Ag2 Al1 Br6 Cl2 Ga1 in P1, triclinic by SOGGA11 (remark: doubtful: it includes the strain energy of another functional's geometry) → AgGaClBr₃–AgAlClBr₃ mixing energy (P1 endmembers as reference) 0.209 meV per atom